Calculated properties

We ran DFT (PBEsol) on Ag2Co6CuIrAl6 (space group I4mm) and found that its V/N is 13.0 Å3/atom.
We ran PET-MAD-S 1.6 (machine-learned potential) on Mg5STe4 (space group Imm2) and found that its V/N is 31.2 Å3/atom.
When Ag2LiPO4 (space group I-4) is calculated with r²SCAN+D4, the V/N is 12.0 Å3/atom.
When Ca4SiGeO8 (space group Cmmm) is calculated with SevenNet-l3i5 (machine-learned potential), the V/N is 11.5 Å3/atom.
When Hf4Cu4Ge2Si2BiSb3 (space group Fmm2) is calculated with r2SCAN meta-GGA, the V/N is 18.6 Å3/atom.
When HfZrSn2S8 (space group I-4m2) is calculated with r²SCAN+D3(BJ)-ATM, the V/N is 23.5 Å3/atom.
We ran DFT (PBEsol) on Cr3CAs (space group Cmcm) (remark: not the ground state; doubtful: it relaxed to a cell whose proportions differ from the given one's by over 8%) and found that its V/N is 10.9 Å3/atom.
We ran EAM (force field) on Co2PtNi3 (space group R-3m) and found that its V/N is 11.3 Å3/atom.
When Ag5Al4 (space group I4/mmm) is calculated with r2SCAN meta-GGA, the V/N is 16.4 Å3/atom.
When CaAl2Si2-type BaMg2As2 is calculated with r2SCAN meta-GGA, the V/N is 27.0 Å3/atom.
We ran DFT (PBEsol) on Sc8C4S2TeSe (space group Imm2) and found that its V/N is 15.8 Å3/atom.
We ran SOGGA on Li2ZnSiSe2Te2 (space group C2) and found that its V/N is 24.5 Å3/atom.
When RhAsTe (space group P213) is calculated with BEEF-vdW, the V/N is 20.6 Å3/atom.
When Zr2S3Se (space group Pmn21) is calculated with r²SCAN+D3(BJ), the V/N is 23.8 Å3/atom.
We ran PET-OMat-S (machine-learned potential) on KScTe2 (space group Cmcm) and found that its V/N is 33.1 Å3/atom.
We ran DFT (PBEsol) on Cu2HgGeTe4 (space group Fmm2) and found that its V/N is 28.0 Å3/atom.
When TaW4Mo (space group P21/m) is calculated with EAM (force field), the V/N is 16.1 Å3/atom.
We ran DFT (PBEsol) on Cr6FeCoB4 (space group Amm2) and found that its V/N is 8.9 Å3/atom.
When Ca2Sc3Se6 (space group C2/m) is calculated with DFT (PBEsol), the V/N is 23.5 Å3/atom.
When Zr3TiTa2Ge4 (space group Amm2) is calculated with r2SCAN meta-GGA, the V/N is 17.8 Å3/atom.
We ran PET-OMAD-S (machine-learned potential) on Sc2ZrAlC (space group P4/mmm) and found that its V/N is 17.8 Å3/atom.
We ran r2SCAN meta-GGA on SnPb7S2Se4Te2 (space group I4/mmm) and found that its V/N is 30.0 Å3/atom.
We ran HSE06+D3(BJ) on GaSI (space group Pmn21) and found that its V/N is 28.0 Å3/atom.
When Li2BrI (space group Cm) is calculated with DFT (PBEsol), the V/N is 27.9 Å3/atom.